Compound & Symmetry & Case & Method & Remark & Result \\
\hline
rhombohedral BaSnF₆ (barium hexafluorostannate) & R3̄m & -2% uniaxial strain along [11-20] & GGA-PBEsol & - & energy relative to the unstrained cell 1.174 meV/atom; uniaxial stress, positive in tension -1.231 GPa \\
cubic Au₂S (digold sulfide) & Pn3̄m & +1.6% uniaxial strain along [111] & GGA-PBEsol & - & energy relative to the unstrained cell 0.198 meV/atom; uniaxial stress, positive in tension 0.162 GPa \\
orthorhombic B₂NP & Pmn2₁ & -1.5% uniaxial strain along [010] & GGA-PBEsol & - & energy relative to the unstrained cell 3.558 meV/atom; uniaxial stress, positive in tension -8.749 GPa \\
rhombohedral KAlSbH & R3m & -2% biaxial strain in the (0001) plane & r²SCAN & - & energy relative to the unstrained cell 5.957 meV/atom; mean in-plane stress, positive in tension -1.887 GPa \\
orthorhombic TaVGa & Imma & -0.5% biaxial strain in the (100) plane & MACE-MPA-0 (machine-learned potential) & - & energy relative to the unstrained cell 0.782 meV/atom; mean in-plane stress, positive in tension -1.661 GPa \\
orthorhombic Al₃B₂As₅ & Imm2 & +3% biaxial strain in the (100) plane, other dimensions held & r²SCAN & - & energy relative to the unstrained cell 24.69 meV/atom; mean in-plane stress, positive in tension 6.514 GPa \\
rock-salt GaTe & Fm-3m & +6.75% shear strain between [001] and [110] & DFT-LDA & doubtful & energy relative to the unstrained cell 7.262 meV/atom \\
Al4PAs2Sb & R3m & +3% uniaxial strain along [0001] & DFT-LDA & - & energy relative to the unstrained cell 8.213 meV/atom; uniaxial stress, positive in tension 3.755 GPa \\
tetragonal PH₄Br (phosphonium bromide) & P4/nmm & +1.5% shear strain between [100] and [001] & r2SCAN+D3(BJ) & - & energy relative to the unstrained cell 0.135 meV/atom; shear stress 0.227 GPa \\
SC16 gallium monoarsenide & - & +2% uniaxial strain along [001] & SevenNet-l3i5 (machine-learned potential) & - & energy relative to the unstrained cell 2.002 meV/atom; uniaxial stress, positive in tension 1.471 GPa \\
monoclinic Pb₂CdS₂Se & Cm & +3% biaxial strain in the (001) plane, other dimensions held & SevenNet-l3i5 (machine-learned potential) & - & energy relative to the unstrained cell 10.53 meV/atom; mean in-plane stress, positive in tension 1.716 GPa \\
trigonal La₂YO₃ & P3̄m1 & -1.2% biaxial strain in the (0001) plane & MACE-MPA-0 (machine-learned potential) & - & energy relative to the unstrained cell 3.268 meV/atom; mean in-plane stress, positive in tension -2.765 GPa \\
trigonal BaSr₂ZnSi₂O₈ & P3̄m1 & -2.25% biaxial strain in the (11-20) plane, other dimensions held & PET-OMat-S+D3(BJ) (machine-learned potential) & - & energy relative to the unstrained cell 12.02 meV/atom; mean in-plane stress, positive in tension -6.848 GPa \\
27R-SiC & R3m & +1% uniaxial strain along [0001] & PET-OMat-S (machine-learned potential) & - & energy relative to the unstrained cell 1.672 meV/atom; uniaxial stress, positive in tension 5.095 GPa \\
BaScGeF & P4/nmm & +1% biaxial strain in the (110) plane & WC & - & energy relative to the unstrained cell 1.092 meV/atom; mean in-plane stress, positive in tension 0.799 GPa \\
tetragonal K₃InBr₄ & I4/mmm & +1.2% biaxial strain in the (001) plane & r²SCAN & - & energy relative to the unstrained cell 1.328 meV/atom; mean in-plane stress, positive in tension 0.472 GPa \\